| Compound | Symmetry | Method | Remark | Formation energy per atom [eV atom⁻¹] |
|---|---|---|---|---|
| BiGaZn | F-43m | SevenNet-0 (machine-learned potential) | - | 0.09 |
| TiV3C2P2 | P3m1 | HSE06 hybrid DFT | doubtful: it includes the strain energy of another functional's geometry | -0.94 |